TlCl$_2$ (space group I4$_1$/a, no. 88) / HSE06 hybrid DFT / computed minimum vertical gap between the valence and conduction bands 3.09 eV / computed band gap with SOC 2.97 eV / computed spin-orbit-corrected direct band-gap energy 3.09 eV
Yb$_2$CuPo$_2$O$_6$(SO$_4$)$_2$ (space group P-1, no. 2) / r2SCAN+U / computed minimum vertical gap between the valence and conduction bands 0.68 eV / computed band gap with SOC 0.65 eV
InV$_2$O$_6$ (space group C2, no. 5) / HSE06 hybrid DFT / computed minimum vertical gap between the valence and conduction bands 1.99 eV
UNCl (space group C2/m) / HSE06 hybrid DFT / computed minimum vertical gap between the valence and conduction bands 1.37 eV
Pb2ScPaS6 (space group R3, rhombohedral) / HSE06 hybrid DFT / computed minimum vertical gap between the valence and conduction bands 2.66 eV / computed band gap with SOC 2.23 eV / computed spin-orbit-corrected direct band-gap energy 2.44 eV
Cu(SeO2)2(AsF6)2 (space group C2) / r2SCAN meta-GGA / computed minimum vertical gap between the valence and conduction bands 1.40 eV
Fe$_2$Ga$_2$S$_5$ (space group P6$_3$/mmc, no. 194) / HSE06 hybrid DFT / computed minimum vertical gap between the valence and conduction bands 1.32 eV
tin(IV) bromide (space group P2$_1$/c, no. 14) / HSE06 hybrid DFT / computed minimum vertical gap between the valence and conduction bands 3.65 eV / computed band gap with SOC 3.49 eV / computed spin-orbit-corrected direct band-gap energy 3.49 eV
BiMgZnO$_4$ (space group Imma, no. 74) / HSE06 hybrid DFT / computed minimum vertical gap between the valence and conduction bands 1.01 eV / computed band gap with SOC 0.77 eV
NiInPuO$_6$ (space group P-31c, no. 163) / HSE06 hybrid DFT / computed minimum vertical gap between the valence and conduction bands 2.49 eV
Cs2PbHgF6 (space group Fm-3m) / r2SCAN meta-GGA / computed minimum vertical gap between the valence and conduction bands 3.26 eV / computed band gap with SOC 2.42 eV
Pb$_8$Zn(BO$_3$)$_6$ (space group R-3, no. 148) / r2SCAN meta-GGA / computed minimum vertical gap between the valence and conduction bands 3.45 eV / computed band gap with SOC 3.19 eV
MgHgTe2 (space group P-4m2) / GW (G0W0 from r2SCAN) / computed minimum vertical gap between the valence and conduction bands 1.69 eV / quasiparticle renormalization factor Z at the VBM 0.76 / QP weight at the CBM 0.78 / computed band gap with SOC 1.46 eV / computed spin-orbit-corrected direct band-gap energy 1.46 eV
Cs$_2$SrNb$_6$Cl$_{18}$ (space group R-3, no. 148) / r2SCAN+rVV10 / computed minimum vertical gap between the valence and conduction bands 1.22 eV
Ba$_2$CaF$_8$ (space group Cm, no. 8) / HSE06 hybrid DFT / computed minimum vertical gap between the valence and conduction bands 3.09 eV
K$_3$Nd$_2$AcTe$_6$ (space group C2/m, no. 12) / HSE06 hybrid DFT (remark: 4f levels left out) / computed minimum vertical gap between the valence and conduction bands 2.54 eV / computed band gap with SOC 1.80 eV / computed spin-orbit-corrected direct band-gap energy 2.41 eV